DFT results

Na3UF7 in P41
functional: r2SCAN+U
ΔE_f: -3.46 eV/atom

rhombohedral Sn2Ag3Lu3Se8 in R-3m, #166
functional: r2SCAN+rVV10
magnetic moment: 0.00 μB/atom

CsBiS2 in R-3m
functional: HSE06 hybrid DFT
calculated E_gap: 1.91 eV
measured: CsBiS2 (γ): band gap = 1.1 eV

hexagonal BeKSb in P6_3/mmc, #194, start: r²SCAN
functional: G0W0@r2SCAN
G0W0-corrected r2SCAN minimum direct band gap: 2.11 eV
difference between the direct and fundamental band gaps (G0W0 from r2SCAN): 0.29 eV

rhombohedral CsSbTe2 in R-3m, #166
functional: r2SCAN+rVV10
magnetic moment: 0.00 μB/atom

LaPTe in P21/m
functional: HSE06 hybrid DFT
calculated E_gap: 0.88 eV

trigonal lutetium oxyselenide (Lu2O2Se) in P-3m1, #164
functional: r2SCAN meta-GGA
ΔE_f: -3.33 eV/atom

tetragonal KB5C in P4mm, #99
functional: r2SCAN meta-GGA
volume per atom: 10.0 Å³ per atom

orthorhombic SnHgK2 in Cmcm, #63
functional: DFT (PBE)
magnetic moment: 0.00 μB/atom

orthorhombic GaZnCsTe3 in C222_1, #20
functional: HSE06 hybrid DFT
calculated E_gap: 2.06 eV

olivine-type CoCaSiO4
functional: r2SCAN meta-GGA
ΔE_f: -2.65 eV/atom

cubic Sn2AcBa in Fm-3m, #225
functional: r2SCAN+rVV10
ρ: 7.06 g/cm^3
decomposition energy (negative if stable): 193 meV atom⁻¹
energy of cohesion: 3.92 eV/atom
D(E_F): 0.65 per eV per atom